We ran r2SCAN+D3(BJ) on monoclinic TaMo2Se6 (No. 8) (biaxial ε∥ = -2.4%, (001) plane) and found that its cell length a is 17.07 Å, its b-axis length is 3.284 Å, its unit cell dimension c is 6.729 Å, its ρ is 7.774 g/cc, its average nearest-neighbor distance ⟨dNN⟩ is 2.523 Å and its minimum first-shell coordination distance d_min of Se is 2.501 Å.
When orthorhombic Mn2FeCo (No. 38) (+1% biaxial strain in (001), no Poisson relaxation) is calculated with BEEF-vdW, the D(E) averaged from about 0.2 eV below to about 0.2 eV above EF is 1.371 states/eV per atom.
When triclinic C14H4Te12 (No. 2) is calculated with rVV10, the cell volume per atom is 21 Å³ per atom.
When orthorhombic V2Pd (No. 65) is calculated with r2SCAN+rVV10 (remark: doubtful: it includes the strain energy of another functional's geometry), the ΔE relative to the Fmmm configuration is 102.0 meV atom⁻¹.